With r2SCAN+rVV10, we obtain for a lone HF molecule on substrate-free graphene with a C6 ring vacancy whose 6 perimeter carbon sites are occupied by nitrogen (remark: r2SCAN+rVV10 missed its lab check on the few such cases measured; only a gas that has settled in a well meets a barrier) a permeation transition-state energy relative to the gas phase of -0.181 eV.

Calculations on NO/porous h-BN (one molecule, free-standing monolayer, one six-atom ring removed, one H on each of the 6 pore-edge atoms) with HSE06-D3(BJ) on r2SCAN+rVV10 geometries (remark: r2SCAN+rVV10 missed its lab check on the few such cases measured; the molecule can also react with the sheet; partly strain, at r2SCAN+rVV10's lattice constant) yield a permeation transition-state energy relative to the gas phase of 1.33 eV and a translocation barrier measured from the physisorption minimum of 1.42 eV.

With RPBE-D3(0) on r2SCAN+rVV10 geometries, we obtain for one H2 molecule on free-standing monolayer 1H-MoS2 with two S vacancies, one in each face and as close as they can be (remark: r2SCAN+rVV10 missed its lab check on the few such cases measured; one such state, which may not be the lowest) an energy relative to the free gas (dissociated and chemisorbed) of -0.52 eV.